PdIn2 (space group Fm-3m) by r2SCAN → length of lattice vector a 6.394 Å, theoretical density 8.538 g/cc, avg. NN distance rNN 2.769 Å, minimum nearest-neighbour distance 2.769 Å